Computed values

1. Al3Ga3PN5 (P1): DFT-PBEsol mixing enthalpy with respect to Cm Ga6PN5 and Cm Al6PN5 4.060 meV/atom